Calculated properties

Within HSEsol, Ti2Ni4CdGa [P4/mmm] is found to have a computed band-gap energy of 0.00 eV.